SrTiP2O8 (space group C2/m) by HSE => theoretical band-gap energy 4.35 eV [measured: SrTiP2O8 (phase not stated): optical gap = 3.6 eV (UV absorption edge, UV-Vis absorption)]